Computed values

Crystal; Space group; System; Functional; Result; experimental value
Zr4GaN2; Cmcm; (130) surface; RPBE; N adsorption energy (RPBE) -2.15 eV; -
Mn2SiS4; Pnma; -; PBEsol; "volumetric mass density 3.45 g/cc; decomposition energy ΔEd (compound minus competing phases) 94 meV atom⁻¹"; Mn2SiS4 (phase not stated): density 3.17 g/cm³ (orthorhombic, X-ray density)
Zr8N8HI8; Pmm2; -; r2SCAN+rVV10; "volumetric mass density 5.22 g/cc; crystal binding energy relative to isolated atoms 5.56 eV per atom; density of states at the Fermi energy 0.094 per eV per atom"; -
LiPt7; Fm-3m; -; LDA; "shear modulus 97 GPa; E 259 GPa"; -
low-temperature Li3AsO4; -; -; HSE06; "calculated direct band gap 6.65 eV; calculated SOC-corrected band gap 6.51 eV"; -
Ca2TaMoO6; P21/m; (010) surface; r2SCAN+U; surface energy σ 1.37 J/m^2; -
V3Fe4Ga; R-3m; Va_Fe^{0}; r2SCAN; change in total cell magnetization due to one vacancy -3.86 Bohr magnetons; -
TiTcGa; P-3m1; -; r2SCAN; bulk elastic modulus 179 GPa; -